Computed values

According to r²SCAN, Ca₃PtAl₃Sn₂ (P-62m, no. 189) has a volume of 22.5 Å^3/atom.
According to r²SCAN, a neutral Al vacancy in ScGa3Al2N6 (P-4m2) (48-atom cell, from the pure elements) has an energy of formation of 9.04 eV.
At the r²SCAN level, the LaScAgGa (110) surface (F-43m, no. 216) (7.6 Å film) shows a computed bandgap of 0.00 eV.
At the N12 level, Ag substituting for Cr in Cr₃Ge (Pm-3n, no. 223) (1 in 24) (remark: doubtful: it includes the strain energy of another functional's geometry) shows a substitutional energy of 3.03 eV.